DFT results

compound & symmetry & method & result \\
\hline
rhombohedral LiScSeS & R3m, rhombohedral & at 0 K, r²SCAN & maximum clamped Pockels coefficient r^S 2.02 pm/V; clamped n³r/ε in the optimal direction (ε parallel to the applied field) 1.77 pm/V; largest n³r at constant strain 38.0 pm/V \\
monoclinic Cd2ZnSe3 & Cc, monoclinic & at 0 K, r²SCAN+rVV10 & maximum clamped Pockels coefficient r^S 3.91 pm/V; maximum clamped electro-optic figure of merit n³r 65.3 pm/V; highest ratio of constant-strain n³r to relative permittivity along the field 6.64 pm/V \\
orthorhombic YBO2Se & Cmc2_1, orthorhombic & at 0 K, r²SCAN+rVV10 & maximum clamped Pockels coefficient r^S 0.69 pm/V; largest n³r at constant strain 6.4 pm/V; clamped n³r/ε in the optimal direction (ε parallel to the applied field) 0.587 pm/V \\
tetragonal Cu2ZnSiTe4 & I-4, tetragonal & at 0 K, r²SCAN+rVV10 & maximum clamped Pockels coefficient r^S 5.59 pm/V; largest n³r at constant strain 203.4 pm/V; clamped n³r/ε in the optimal direction (ε parallel to the applied field) 16.42 pm/V \\
monoclinic Ga2S3 & Cc & at 0 K, r²SCAN & maximum clamped Pockels coefficient r^S 4.33 pm/V; highest ratio of constant-strain n³r to relative permittivity along the field 5.03 pm/V; maximum clamped electro-optic figure of merit n³r 56.2 pm/V \\
CdBeSe2 & I-42d & at 0 K, r²SCAN & maximum clamped Pockels coefficient r^S 2.44 pm/V; highest ratio of constant-strain n³r to relative permittivity along the field 4.11 pm/V; maximum clamped electro-optic figure of merit n³r 38.42 pm/V \\
monoclinic Cd3PCl3 & Pm, monoclinic & at 0 K, r²SCAN & maximum clamped Pockels coefficient r^S 6.75 pm/V; maximum clamped electro-optic figure of merit n³r 53.4 pm/V; highest ratio of constant-strain n³r to relative permittivity along the field 7.21 pm/V \\
chalcopyrite magnesium silicon arsenide & - & at 0 K, r²SCAN+rVV10 & maximum clamped Pockels coefficient r^S 3.07 pm/V; maximum clamped electro-optic figure of merit n³r 78.2 pm/V; highest ratio of constant-strain n³r to relative permittivity along the field 7.27 pm/V \\